DFT results

crystal  space group  functional  computed band gap [eV]
beryllium silicon nitride (BeSiN2)  P41212, No. 92  DFT-HSE06  6.40